First-principles data

Pt5Zn3 (Cmmm, orthorhombic) / PBEsol+SOC / density of states within about 0.2 eV of the Fermi energy 0.552 states/eV per atom
MgCoCuZn (Pmmm, orthorhombic), at the lattice parameters of MgRhCuZn / AM05 / density of states within about 0.2 eV of the Fermi energy 0.575 states/eV per atom / ⟨vF⟩ 3.301 10⁵ m/s / maximum atom-resolved spin moment 0.000 μ_B
Na3OsS4 (I4/mmm, tetragonal) / DFT (LDA) / density of states within about 0.2 eV of the Fermi energy 0.627 states/eV per atom
Ir3Pt2Al5 (P4/mmm) / OFR2 / density of states within about 0.2 eV of the Fermi energy 0.243 states/eV per atom
PtSi2 (Pnnm, orthorhombic) / rev-vdW-DF2 / density of states within about 0.2 eV of the Fermi energy 0.341 states/eV per atom / G_VRH 73.14 GPa / isotropic Young's modulus in the Voigt–Reuss–Hill (VRH) scheme 188.7 GPa / Poisson's ratio (Voigt–Reuss–Hill average) 0.290 / speed of sound (longitudinal, polycrystalline) 5.375 km s⁻¹ / polycrystalline transverse sound velocity 2.923 km s⁻¹
Sr2In6Pb (P-3m1) / DFT (LDA) / density of states within about 0.2 eV of the Fermi energy 0.474 states/eV per atom
fcc rhodium metal, uniaxially strained by -1.2% along [111] / DFT-PBEsol / density of states within about 0.2 eV of the Fermi energy 1.276 states/eV per atom / ⟨vF⟩ 6.224 10⁵ m/s / energy relative to the unstrained structure 3.474 meV per atom / longitudinal stress in uniaxial tension (+) or compression (−) -6.590 GPa
Ni3Au2CuSn2 (Pm, monoclinic), uniaxially strained by +2.4% along [100] / DFT-HSE06 / density of states within about 0.2 eV of the Fermi energy 0.350 states/eV per atom
SrPd5Ge2 (Immm, orthorhombic) / TM / density of states within about 0.2 eV of the Fermi energy 0.427 states/eV per atom
TiTaRe2Mo2 (Imm2, orthorhombic), under an applied pressure of 20 GPa / MS-PBEl / density of states within about 0.2 eV of the Fermi energy 1.009 states/eV per atom
InAlTe3 (Pm-3m, cubic) / MS-PBEl (remark: doubtful) / density of states within about 0.2 eV of the Fermi energy 0.540 states/eV per atom
ZnBi2 (P-3m1), +1.8% shear strain between [1-100] and [0001] / DFT-PBEsol (remark: doubtful: the cells may differ in a second way, such as a distortion that only some of them made, so their differences needn't come from the stated change) / density of states within about 0.2 eV of the Fermi energy 0.487 states/eV per atom
Cs2KTiF6 (Fm-3m, cubic) / SCAN / density of states within about 0.2 eV of the Fermi energy 0.826 states/eV per atom / spin polarization near the Fermi level 100 % / maximum atom-resolved spin moment 0.914 μ_B
Hf4CdC2As (P-6m2, hexagonal) / DFT (LDA) / density of states within about 0.2 eV of the Fermi energy 0.530 states/eV per atom
Sr2RuZnO6 (C2/m) / DFT-r2SCAN / density of states within about 0.2 eV of the Fermi energy 0.418 states/eV per atom / spin polarization near the Fermi level 100 % / maximum atom-resolved spin moment 1.408 μ_B
CaCoNi2Ga4 (R-3m), -0.75% biaxial strain in the (10-10) plane / DFT-r2SCAN (remark: doubtful: the average over energy may be far from the value at the Fermi level itself, and can even change the other way) / density of states within about 0.2 eV of the Fermi energy 0.500 states/eV per atom
KCaNb2O6 (Cmmm) / TPSS / density of states within about 0.2 eV of the Fermi energy 0.177 states/eV per atom
LaCoAuGa2 (P4/nmm, tetragonal) / DFT-PBEsol / density of states within about 0.2 eV of the Fermi energy 0.824 states/eV per atom
Zr3Ru2Pt (P4/mmm, tetragonal), biaxial ε∥ = +3%, (001) plane / DFT-HSE06 / density of states within about 0.2 eV of the Fermi energy 0.514 states/eV per atom
Ti2Rh (I4/mmm, tetragonal), uniaxially strained by -3% along [001] / DFT-r2SCAN / density of states within about 0.2 eV of the Fermi energy 0.461 states/eV per atom / ⟨vF⟩ 4.140 10⁵ m/s / energy relative to the unstrained structure 8.022 meV per atom / longitudinal stress in uniaxial tension (+) or compression (−) -5.904 GPa
Ag2CoSnS4 (I-42m) / DFT-PBEsol / density of states within about 0.2 eV of the Fermi energy 0.447 states/eV per atom / spin polarization near the Fermi level -60.92 % / maximum atom-resolved spin moment 1.932 μ_B
Zn3Lu4Ga (P4/mmm, tetragonal) / WC / density of states within about 0.2 eV of the Fermi energy 0.676 states/eV per atom
Cu8Ga (I4/mmm, tetragonal) / HSEsol / density of states within about 0.2 eV of the Fermi energy 0.240 states/eV per atom
Mg4IrPtAl2 (P-6m2), +2% biaxial strain in the (0001) plane / DFT-PBEsol / density of states within about 0.2 eV of the Fermi energy 0.502 states/eV per atom / mean in-plane stress σ∥ (positive = tensile) 3.943 GPa
NbPt3 (Pmmn), +1% biaxial strain in the (001) plane / DFT (LDA) / density of states within about 0.2 eV of the Fermi energy 0.608 states/eV per atom
MnRuRhGe (F-43m, cubic) / DFT (LDA) / density of states within about 0.2 eV of the Fermi energy 0.584 states/eV per atom / ⟨vF⟩ 2.194 10⁵ m/s / spin polarization near the Fermi level 95.61 % / G_VRH 99.54 GPa / isotropic Young's modulus in the Voigt–Reuss–Hill (VRH) scheme 264.3 GPa / elastic tensor component C11 349.6 GPa
Ti2Ir7 (Fmmm, orthorhombic) / DFT (LDA) / density of states within about 0.2 eV of the Fermi energy 1.061 states/eV per atom
TaNbWMo (F-43m), +1.5% uniaxial strain along [001] / MS1 / density of states within about 0.2 eV of the Fermi energy 0.602 states/eV per atom / ⟨vF⟩ 7.801 10⁵ m/s / energy relative to the unstrained structure 2.805 meV per atom / longitudinal stress in uniaxial tension (+) or compression (−) 3.916 GPa
TiPt6Sn (P4/mmm, tetragonal) / vdW-DF / density of states within about 0.2 eV of the Fermi energy 0.359 states/eV per atom
RhSn2 (I4/mcm, tetragonal), biaxial ε∥ = -1%, (110) plane / optB86b-vdW / density of states within about 0.2 eV of the Fermi energy 0.395 states/eV per atom
HfTiMoPd (P4mm), +3.6% biaxial strain in the (001) plane, other dimensions held / DFT-PBEsol / density of states within about 0.2 eV of the Fermi energy 0.721 states/eV per atom / ⟨vF⟩ 3.599 10⁵ m/s / energy relative to the unstrained structure 48.74 meV per atom / mean in-plane stress σ∥ (positive = tensile) 12.48 GPa
NbRuCoGa (F-43m, cubic) / DFT-PBEsol / density of states within about 0.2 eV of the Fermi energy 0.575 states/eV per atom / ⟨vF⟩ 2.581 10⁵ m/s / spin polarization near the Fermi level 69.85 % / G_VRH 64.58 GPa / isotropic Young's modulus in the Voigt–Reuss–Hill (VRH) scheme 177.2 GPa / elastic tensor component C11 272.5 GPa